First-principles data

We ran HSE06 on the (100) surface of Ti4NbGa3 [I4/mmm] (8.7 Å film) and found that its DOS near E_F (about ±0.2 eV) is 0.523 states/eV per atom.
We ran OFR2 on Y₃Sb₂Te [P3̄m1] and found that its DOS near E_F (about ±0.2 eV) is 0.318 states/eV per atom.
We ran vdW-DF-C09 on a (110) film of RuB₂ (ruthenium diboride) (ca. 7 Å thick, outermost boron exchanged for phosphorus) and found that its DOS near E_F (about ±0.2 eV) is 0.462 states/eV per atom.
When the (001) surface of TiNb2Ru6Al3 [Immm] (12.9 Å film) is calculated with r2SCAN, the DOS near E_F (about ±0.2 eV) is 0.390 states/eV per atom.
When AuAgIn [I4mm] is calculated with r2SCAN, the DOS near E_F (about ±0.2 eV) is 0.284 states/eV per atom and the average Fermi velocity is 12.09 10⁵ m/s.
We ran mBEEF on Y₂CuGa [Fm3̄m] and found that its DOS near E_F (about ±0.2 eV) is 0.612 states/eV per atom and its average Fermi velocity is 3.310 10⁵ m/s.
We ran HSE06 on the (101) surface plane of Ta₅RhPt₄ [P4/mmm] (8.3 Å thick layer) and found that its DOS near E_F (about ±0.2 eV) is 0.658 states/eV per atom.
When ZrNb₃C₃ [R3m] is calculated with rMS-RPBEl, the DOS near E_F (about ±0.2 eV) is 0.655 states/eV per atom.
When the (001) surface plane of PuB₁₂ (plutonium dodecaboride) [Fm3̄m] (7.4 Å thick layer) is calculated with HSE06, the DOS near E_F (about ±0.2 eV) is 0.118 states/eV per atom, the spin polarization ratio near the Fermi energy is -1.28 % and the maximum site-projected spin moment is 4.481 μB.
We ran r2SCAN on the (001) surface plane of La₂PdAs [Cmcm] (4.4 Å thick layer) and found that its DOS near E_F (about ±0.2 eV) is 0.993 states/eV per atom.
When a (001) film of Ba₂CoN₂ (roughly 13 angstroms thick, using the ordered phase's crystallographic axes, outermost nitrogen atoms replaced by phosphorus) is calculated with LDA, the DOS near E_F (about ±0.2 eV) is 0.898 states/eV per atom, the spin polarization ratio near the Fermi energy is -14.11 % and the maximum site-projected spin moment is 1.185 μB.
When the (001) surface plane of V (vanadium) [Pm3̄n] (4.1 Å thick layer) is calculated with LDA, the DOS near E_F (about ±0.2 eV) is 1.926 states/eV per atom.
When V₄InAlC₂ [P6̄m2] is calculated with PBEsol, the DOS near E_F (about ±0.2 eV) is 0.593 states/eV per atom, the G_VRH is 127.6 GPa, the isotropic Young's modulus in the Voigt–Reuss–Hill (VRH) scheme is 308.6 GPa, the elastic stiffness constant C11 is 345.9 GPa, the elastic stiffness constant C12 is 78.66 GPa and the elastic stiffness constant C13 is 107.7 GPa.
When the (11-20) surface of Pt3Cu4 [R3m] (4.0 Å film) is calculated with HSE06, the DOS near E_F (about ±0.2 eV) is 0.532 states/eV per atom.
When AuInBi [P6₃mc] is calculated with HSE06, the DOS near E_F (about ±0.2 eV) is 0.397 states/eV per atom.
We ran PBEsol on the (100) surface plane of HfPt₂Si₂ [I4/mmm] (7.9 Å thick layer) and found that its DOS near E_F (about ±0.2 eV) is 0.566 states/eV per atom.
We ran BLYP on the (111) surface plane of NiCd₃ [Pm3̄m] (4.7 Å thick layer) (remark: doubtful) and found that its DOS near E_F (about ±0.2 eV) is 0.634 states/eV per atom.
We ran optPBE-vdW on the (110) surface plane of Zr₃Co₂Cu [P4/mmm] (9.0 Å thick layer) and found that its DOS near E_F (about ±0.2 eV) is 1.095 states/eV per atom.
When the (010) surface of Pd2Cu3Ga8 [Cmmm] (6.1 Å film) is calculated with PBEsol (remark: doubtful), the DOS near E_F (about ±0.2 eV) is 0.531 states/eV per atom.
When Ag₂HgGeS₂Te₂ [Fmm2] is calculated with LDA, the DOS near E_F (about ±0.2 eV) is 0.106 states/eV per atom.
When Ti₃MoC₃N [R3m] is calculated with HSE06, the DOS near E_F (about ±0.2 eV) is 0.288 states/eV per atom.
We ran PBEsol on the (001) surface of Au5Cu6Zn [Immm] (5.9 Å film) (remark: doubtful) and found that its DOS near E_F (about ±0.2 eV) is 0.390 states/eV per atom.
When the (001) surface of NbMoSi [Pnma] (12.0 Å film) is calculated with r2SCAN+rVV10, the DOS near E_F (about ±0.2 eV) is 0.751 states/eV per atom.
We ran rMS-RPBEl on YScAu₂Ge₂ [P3m1] and found that its DOS near E_F (about ±0.2 eV) is 0.330 states/eV per atom.